{"formula": "Al4AsSb3", "sg": "Amm2", "case": "at 3 GPa", "xc": "HSE", "calculated smallest direct gap [eV]": 1.217}
{"formula": "Bi2Al2Sr", "sg": "P6_3/mmc, #194", "xc": "TASK", "calculated smallest direct gap [eV]": 0.490}